{"formula": "SrUO4", "sg": "R-3m", "xc": "r2SCAN+rVV10", "net moment [μB per atom]": 0.00}